Simulation summary

HSE06 gives cubic SiB6 a lowest ω_opt(Γ) (< 0 if imaginary) of -253.7 cm^-1.

r2SCAN predicts that YAgTe2 (space group P3m1) has a lowest ω_opt(Γ) (< 0 if imaginary) of 54.98 cm^-1 and a c-axis κ_lat at 300 K of 0.724 W/(m K).

LDA gives TiSi2C3 (space group I-4m2) (uniaxially strained by -0.75% along [001]) a strain energy of 0.529 meV per atom and a σ (uniaxial, tension positive) of -1.822 GPa.

HSE06 predicts that BaCaNiSbO6 (space group F-43m) has a volume of 12.1 Å^3/atom.

LDA (VWN) gives SnBi4Se7 (space group P-3m1) (on the lattice of SnBi4S7) a calculated energy gap of 0.00 eV.

HSE06+BSE predicts that LiIO3 (space group P6_3) has an exciton binding energy (lowest direct state) of 1.218 eV, an E_X (lowest bright state) of 4.261 eV and a n_BSE(589 nm) of 2.038. Measurements on it find a refractive index of 1.883 (hexagonal, at 633 nm).

HSE06 predicts that double perovskite MgLa2GeO6 (pressure: 5 GPa) (remark: without LO-TO splitting) has a highest-frequency Γ mode without LO–TO splitting of 765 cm^-1.

HSE06 predicts that ordered Zr0.75Ti0.25S2 (space group P1) has a calculated energy gap of 1.30 eV.